Simulation summary

MEAM (force field) run on WNi7 (Fm-3m), +2.4% uniaxial strain along [111] finished: volume per atom = 11.6 A^3/atom